Simulation summary

We ran PET-OMat-S (machine-learned potential) on the Cd-Y-Al-In compound Cd3Y6Al2In (Immm) and found that its volume per atom is 25.4 A^3/atom.
We ran PET-MAD-S 1.6 (machine-learned potential) on La3Au3Sb2AsH3 (R3) and found that its E_f is -0.82 eV per atom.